First-principles data

Formula, Method, Grain boundary energy [J/m^2]
Σ3 coincidence site lattice (CSL) boundary on the (112) plane of Cu, "LDA (Quantum ESPRESSO, on a learned potential's structure)", 0.733